crystal	symmetry	case	method	remark	result
(H3O)2ZrF6	C2/c	n-type conduction	r2SCAN + spin-orbit coupling	The electrons are so heavy that they may hop rather than move in bands, which the calculation assumes	absolute Seebeck coefficient S(T = 600 K) at doping level N = 1e+18 cm⁻³ -849 μV/K; absolute Seebeck coefficient S(T = 600 K) at doping level N = 1e+19 cm⁻³ -651 μV/K; absolute Seebeck coefficient S(T = 600 K) at doping level N = 1e+20 cm⁻³ -452 μV/K; absolute Seebeck coefficient S(T = 600 K) at doping level N = 1e+21 cm⁻³ -250 μV/K
AgCuGa2Te2Se2	C2	n-type conduction	r2SCAN + spin-orbit coupling	The undoped crystal's own electrons and holes change the coefficient by 10 μV/K or more up to 10¹⁸ per cm³ at 900 K, and the second set's often at heavier doping and lower temperature too. Those values hang on the gap, and on giving electrons and holes the same relaxation time. r2SCAN usually makes a gap too narrow. HSE06 gives these bands a gap of 1.07 eV	absolute Seebeck coefficient S(T = 600 K) at doping level N = 1e+18 cm⁻³ -277 μV/K; absolute Seebeck coefficient S(T = 600 K) at doping level N = 1e+19 cm⁻³ -123 μV/K; absolute Seebeck coefficient S(T = 600 K) at doping level N = 1e+20 cm⁻³ -73 μV/K
Ag2CdGeTe2Se2	C2	n-type conduction	HSE06 + spin-orbit coupling	-	absolute Seebeck coefficient S(T = 600 K) at doping level N = 1e+18 cm⁻³ -300 μV/K; absolute Seebeck coefficient S(T = 600 K) at doping level N = 1e+19 cm⁻³ -132 μV/K; absolute Seebeck coefficient S(T = 600 K) at doping level N = 1e+20 cm⁻³ -79 μV/K
orthorhombic Ru2Ge3	-	n-type conduction	r2SCAN + spin-orbit coupling	The undoped crystal's own electrons and holes change the coefficient by 10 μV/K or more up to 10¹⁹ per cm³ at 600 K and up to 10²⁰ at 900 K, and the second set's often at heavier doping and lower temperature too. Those values, of which some even have their sign reversed, hang on the gap, and on giving electrons and holes the same relaxation time. In the DFT code and without spin-orbit coupling, HSE06 gives these bands a gap of 0.87 eV	absolute Seebeck coefficient S(T = 600 K) at doping level N = 1e+18 cm⁻³ -73 μV/K; absolute Seebeck coefficient S(T = 600 K) at doping level N = 1e+19 cm⁻³ -495 μV/K; absolute Seebeck coefficient S(T = 600 K) at doping level N = 1e+20 cm⁻³ -314 μV/K; absolute Seebeck coefficient S(T = 600 K) at doping level N = 1e+21 cm⁻³ -134 μV/K
Sn2O3	R-3	n-type conduction	HSE06 + spin-orbit coupling	-	absolute Seebeck coefficient S(T = 600 K) at doping level N = 1e+18 cm⁻³ -760 μV/K; absolute Seebeck coefficient S(T = 600 K) at doping level N = 1e+19 cm⁻³ -561 μV/K; absolute Seebeck coefficient S(T = 600 K) at doping level N = 1e+20 cm⁻³ -363 μV/K; absolute Seebeck coefficient S(T = 600 K) at doping level N = 1e+21 cm⁻³ -167 μV/K
InAl3P4	P-43m	n-type conduction	HSE06 + spin-orbit coupling	-	absolute Seebeck coefficient S(T = 600 K) at doping level N = 1e+18 cm⁻³ -588 μV/K; absolute Seebeck coefficient S(T = 600 K) at doping level N = 1e+19 cm⁻³ -390 μV/K; absolute Seebeck coefficient S(T = 600 K) at doping level N = 1e+20 cm⁻³ -201 μV/K; absolute Seebeck coefficient S(T = 600 K) at doping level N = 1e+21 cm⁻³ -71 μV/K
ZnTaO3F	P-1	valence-band holes	r2SCAN + spin-orbit coupling	-	absolute Seebeck coefficient S(T = 600 K) at doping level N = 1e+18 cm⁻³ 786 μV/K; absolute Seebeck coefficient S(T = 600 K) at doping level N = 1e+19 cm⁻³ 587 μV/K; absolute Seebeck coefficient S(T = 600 K) at doping level N = 1e+20 cm⁻³ 390 μV/K; absolute Seebeck coefficient S(T = 600 K) at doping level N = 1e+21 cm⁻³ 199 μV/K
CaPd3Ti4O12	Im-3	valence-band holes	r2SCAN + spin-orbit coupling	The undoped crystal's own electrons and holes change the coefficient by 10 μV/K or more up to 10¹⁹ per cm³ at 600 K and up to 10²⁰ at 900 K, and the second set's often at heavier doping and lower temperature too. Those values, of which some even have their sign reversed, hang on the gap, and on giving electrons and holes the same relaxation time. r2SCAN usually makes a gap too narrow. HSE06 gives these bands a gap of 2.12 eV; The holes are so heavy that they may hop rather than move in bands, which the calculation assumes	absolute Seebeck coefficient S(T = 600 K) at doping level N = 1e+18 cm⁻³ 1 μV/K; absolute Seebeck coefficient S(T = 600 K) at doping level N = 1e+19 cm⁻³ 613 μV/K; absolute Seebeck coefficient S(T = 600 K) at doping level N = 1e+20 cm⁻³ 438 μV/K; absolute Seebeck coefficient S(T = 600 K) at doping level N = 1e+21 cm⁻³ 242 μV/K